Calculated properties

| Compound | System | Theory | Remark | net Ni growth per cycle at 100 °C [atoms/nm²] | net Ni growth per cycle at 200 °C [atoms/nm²] | net Ni growth per cycle at 300 °C [atoms/nm²] | net Ni growth per cycle at 400 °C [atoms/nm²] |
|---|---|---|---|---|---|---|---|
| thermal ALD of Ni on Ni(111) from Ni(Me-amd)2, then SiH4 | doses: 10 Pa for 2 s then 100 Pa for 10 s, with 5 s purges, Me-amd: N,N'-dimethylacetamidinate | a mean-field microkinetic model on r2SCAN+rVV10//rev-vdW-DF2 (worse than guessing on published processes) | this model missed its lab check; the model has no sink for the precursor's carbon, so any that stays limits growth; no growth of Ni, with solid Si favoured; that may be false, as this functional puts deposition too far uphill | 0.00 | 0.00 | 0.00 | 0.00 |